Calculated properties

[the study of doping limits (r²SCAN, against HSE06's band edges)] monoclinic YNa2IO6 (space group P2_1/c): VBM-referenced Fermi energy at the hole-doping limit = 1.99 eV
[the study of doping limits (r²SCAN, against HSE06's band edges)] Sn3GeO8 (space group C2/c): VBM-referenced Fermi energy at the hole-doping limit = 1.23 eV, E_C − E_F at the n-type doping limit = -2.06 eV
[the study of doping limits (r²SCAN+rVV10, against HSE06's band edges)] monoclinic SbO2F (space group P2_1/c): VBM-referenced Fermi energy at the hole-doping limit = 2.37 eV, E_C − E_F at the n-type doping limit = -0.25 eV
[the study of doping limits (r²SCAN, against HSE06's band edges)] rhombohedral ZrSrB2S6 (space group R-3): VBM-referenced Fermi energy at the hole-doping limit = 1.20 eV, E_C − E_F at the n-type doping limit = 0.50 eV, max(n-type doping limit below CBM, p-type doping limit above VBM) = 1.20 eV
[the study of doping limits (r²SCAN+rVV10, against HSE06's band edges)] orthorhombic TiK4SiAs4 (space group I222): VBM-referenced Fermi energy at the hole-doping limit = -0.83 eV, E_C − E_F at the n-type doping limit = -0.28 eV
[the study of doping limits (r²SCAN+rVV10, against HSE06's band edges)] rhombohedral Ac3CsSb2Te2 (space group R-3m): VBM-referenced Fermi energy at the hole-doping limit = 0.35 eV, E_C − E_F at the n-type doping limit = -0.83 eV
[the study of doping limits (r²SCAN, against HSE06's band edges)] orthorhombic CuKO2 (space group Cmcm): VBM-referenced Fermi energy at the hole-doping limit = 1.13 eV, E_C − E_F at the n-type doping limit = -0.99 eV
[the study of doping limits (r²SCAN, against HSE06's band edges)] monoclinic Cu2CaK2Ge2Se6 (space group C2): VBM-referenced Fermi energy at the hole-doping limit = 0.68 eV, E_C − E_F at the n-type doping limit = 1.23 eV, lower of the two doping limits, each measured into the gap from its band edge = 0.68 eV
[the study of doping limits (r²SCAN, against HSE06's band edges)] tetragonal SnSiSe4 (space group I-4): VBM-referenced Fermi energy at the hole-doping limit = 0.11 eV, E_C − E_F at the n-type doping limit = 0.15 eV, max(n-type doping limit below CBM, p-type doping limit above VBM) = 0.15 eV
[the study of doping limits (r²SCAN, against HSE06's band edges)] tetragonal SnGe5Si2 (space group I-4): VBM-referenced Fermi energy at the hole-doping limit = -1.45 eV, E_C − E_F at the n-type doping limit = -0.55 eV
[the study of doping limits (r²SCAN+rVV10, against HSE06's band edges)] orthorhombic Al2SbAs (space group Pmc2_1): VBM-referenced Fermi energy at the hole-doping limit = -0.83 eV, E_C − E_F at the n-type doping limit = -0.29 eV
[the study of doping limits (r²SCAN, against HSE06's band edges)] orthorhombic ZnCdK2P2 (space group Pmmn): VBM-referenced Fermi energy at the hole-doping limit = -0.65 eV, E_C − E_F at the n-type doping limit = -0.36 eV